Computed values

DFT-LDA run on monoclinic TiPt3SSe7 (Cm, monoclinic), neutral vacancy on the platinum sublattice (V_Pt) (site 1 of 3), 24-atom cell, chemical potentials of the pure elements (remark: doubtful: it includes the strain energy of another functional's geometry) finished: E_f = 2.9 eV
rVV10 run on monoclinic SnGeO3 (P21/c, monoclinic), aluminum atom occupying a germanium lattice site (Al_Ge), 1 in every 8 substituted finished: lattice constant a = 6.631 Å, unit-cell edge length b = 9.068 Å, lattice parameter c = 5.926 Å, average nearest-neighbor distance at the 4-coordinate dopant site = 1.783 Å, relative variation of the volume per atom = -0.953 %
revPBE0 run on rhombohedral Cs2RbK2CuSb2 (R-3m, rhombohedral) finished: theoretical largest energy gap near the Fermi level = 2.424 eV, theoretical energy of the lowest unoccupied state relative to the highest occupied state = 2.424 eV
r2SCAN meta-GGA run on MAX-phase Zr2GaC (10-10) surface, film 14.3 angstroms in thickness finished: mean density of states in a window of roughly ±0.2 eV centred on E_F = 0.432 states/eV per atom
HSE06 hybrid DFT run on Cd5ZnS3Te3 (Cm), Hg substituting for Cd (site 2 of 5), 1 in 15 finished: substitutional energy = 1.0 eV
DFT (PBEsol) run on monoclinic TaNbO5 (Cc, monoclinic), neutral vacancy on the niobium sublattice (V_Nb), supercell of 28 atoms finished: total spin moment m_s of the cell = 3 Bohr magnetons, largest local magnetic moment (spin contribution) = 0.734 Bohr magnetons
HSE06 hybrid DFT run on rhombohedral HfTiNi2Si2 (R3m, rhombohedral), neutral vacancy on the nickel sublattice (V_Ni) (next to 3 Hf, 4 Si and 1 Ti), supercell of 24 atoms finished: theoretical largest energy gap near the Fermi level = 0.372 eV, theoretical energy of the lowest unoccupied state relative to the highest occupied state = 0.372 eV
HSE06 hybrid DFT run on tetragonal Mg3Au2In (101) surface (P4/mmm, tetragonal), film 12.5 angstroms in thickness finished: workfunction = 3.9 eV
DFT (PBEsol) run on trigonal CsFeMo2O8 (P-3, trigonal), neutral cesium self-interstitial (Cs_i), supercell of 36 atoms (remark: not the ground state) finished: total spin moment m_s of the cell = 14 Bohr magnetons, largest local magnetic moment (spin contribution) = 3.728 Bohr magnetons
HSE06 hybrid DFT run on trigonal SrCaGe (P31m, trigonal), lanthanum atom occupying a strontium lattice site (La_Sr), 1 in every 9 substituted finished: theoretical energy of the lowest unoccupied state relative to the highest occupied state = 0.000 eV
TASK run on Mo4TeSe2S5, 2D sheet (remark: doubtful) finished: ionisation energy = 5.5 eV
DFT (PBEsol) run on trigonal MgLaNi2Ga2 (11-20) surface (P-3m1, trigonal), film 8.4 angstroms in thickness finished: surface energy γ = 1.4 J/m^2
HSE06 hybrid DFT run on tetragonal Mg3BN3 (P4/mmm, tetragonal), nickel atom occupying a boron lattice site (Ni_B), 1 in every 4 substituted (remark: doubtful: it includes the strain energy of another functional's geometry) finished: substitutional energy = 3.2 eV
r2SCANh run on monoclinic In4Ga4Se7Te (Pm, monoclinic), lead atom occupying an indium lattice site (Pb_In) (site 1 of 4), Pb doping level: 12.5% finished: theoretical largest energy gap near the Fermi level = 0.226 eV, theoretical energy of the lowest unoccupied state relative to the highest occupied state = 0.000 eV
DFT (PBEsol) run on Sc2RhGa3 (P63/mmc), (10-10) surface, 4.5 Å film finished: mean density of states in a window of roughly ±0.2 eV centred on E_F = 0.885 states/eV per atom
DFT (PBEsol) run on monoclinic LaYCrN4 (100) surface (P21/m, monoclinic), film 10.5 angstroms in thickness finished: ionisation energy = 5.3 eV